Calculated properties

| compound | space group | case | functional | remark | result |
|---|---|---|---|---|---|
| BiIn2Ni5 | I4/mmm, No. 139 | - | r²SCAN | - | density of states within about 0.2 eV of the Fermi energy 0.657 states/eV per atom |
| Co2SbO6 | P-31m, No. 162 | - | r²SCAN | - | density of states within about 0.2 eV of the Fermi energy 0.469 states/eV per atom; spin polarisation in the vicinity of the Fermi level -95.77 %; max. atomic spin moment ms 0.301 μB |
| Ga2Ag7 | P-3m1, No. 164 | - | TPSS | - | density of states within about 0.2 eV of the Fermi energy 0.275 states/eV per atom |
| Al2NiCo3 | Cm, No. 8 | -0.8% equibiaxial strain in (100) | PBEsol | - | density of states within about 0.2 eV of the Fermi energy 1.106 states/eV per atom; spin polarisation in the vicinity of the Fermi level -36.23 %; max. atomic spin moment ms 0.968 μB; strain energy per atom 0.387 meV/atom; mean in-plane normal stress in the tension-positive convention -0.749 GPa |
| Cr3Re4 | I4/mmm | - | r²SCAN | - | density of states within about 0.2 eV of the Fermi energy 0.965 states/eV per atom |
| InZnAu2La | P4/nmm, No. 129 | - | mBEEF | doubtful | density of states within about 0.2 eV of the Fermi energy 0.597 states/eV per atom |
| Au4Pd3 | Immm, No. 71 | - | PBEsol | - | density of states within about 0.2 eV of the Fermi energy 0.488 states/eV per atom |
| Au4AgSb | Cmmm | - | SG4 | - | density of states within about 0.2 eV of the Fermi energy 0.294 states/eV per atom |